Mo₅As₂P₃ (space group P6̄m2) / N12 / calculated band gap 0.00 eV
InGaPSb (space group R3m), +1.2% strain applied along the [0001] axis / hybrid DFT (HSE06) / calculated band gap 0.00 eV
Cd2Zn2S3Te (space group R3m), -3% biaxial strain in the (0001) plane / DFT (r2SCAN) / calculated band gap 0.00 eV
Y₃In₃Bi₂O₁₄ (space group C2) / GW (G0W0@HSE06) / calculated band gap 2.85 eV
beta-Ga₂Se₃ (space group Cc) / hybrid DFT (HSE06) / calculated band gap 1.96 eV; vs experiment: band gap = 1.96 eV (β, 300 K, indirect, electroabsorption)
InGa₅P₅Sb (space group P3m1), (0001)-plane biaxial strain: +2.4% / hybrid DFT (HSE06) / calculated band gap 0.35 eV
Cu2CdSnS2Te2 (space group Fmm2), at 0.5 GPa / DFT (PBEsol) / calculated band gap 0.00 eV
KAgGa₂S₄ (space group I4̄2m) / PBE0 / calculated band gap 2.80 eV